First-principles data

diamond cubic silicon (space group Fd$\bar{3}$m), $\mathrm{Ni_{i}}$–$\mathrm{As_{Si}}$ center, net spin 0 μB at charge +1 and 1 μB at charge 0 by DFT-HSE06 (remark: the pair isn't bound at some charges; depends on the cell's size; such barriers missed their lab check, and real ones can be far lower) -> non-radiative electron-capture barrier by Marcus theory, starting from charge state +1 0.01 eV
rutile tin dioxide (space group P4$_2$/mnm), point defect $\mathrm{C_{O}}$, net spin 0 μB at charge +6 and 1 μB at charge +5 by HISS (remark: it has rearranged away from the named sites; the same atoms are lower as another defect; one charge is never the lowest (negative U); an unsure charge correction; from an extrapolated curve; such barriers missed their lab check, and real ones can be far lower) -> non-radiative electron-capture barrier by Marcus theory, starting from charge state +6 0.21 eV, activation barrier for capture of a hole at charge +5, Marcus model 0.35 eV